Computed values

N_O-H complex near the a-Al2O3/a-InGaZn4O7 interface, depth in a-Al2O3 = 0.3 Å, relative to interface 1
functional: hybrid DFT (HSE06)
remark: one site in one model; a metastable level; includes a wider rearrangement of the stack; an unsure charge correction; this method missed its lab check
(+6/+5) charge transition level above the VBM of amorphous InGaZn4O7: 1.06 eV

Zn-on-Hf substitutional defect near the amorphous HfO2/amorphous InGaZn4O7 heterointerface, 5.9 Å deep in the a-HfO2 layer measured from interface 1, bonded to 6 O
functional: HISS
remark: one site in one model; includes a wider rearrangement of the stack; involves a charge at which the stack's own anions bond to each other; not converged with the cell's size; the same calculation in HSE06 missed its lab check
(0/-2) charge transition level above the VBM of amorphous InGaZn4O7: 2.20 eV